crystal	space group	functional	polycrystalline shear wave velocity [km s⁻¹]	Debye temperature Θ<sub>D</sub> from the average sound velocity [K]
monoclinic Ca<sub>4</sub>Zn<sub>2</sub>N<sub>2</sub>BiSb	Pm	PBEsol	2.494	296.1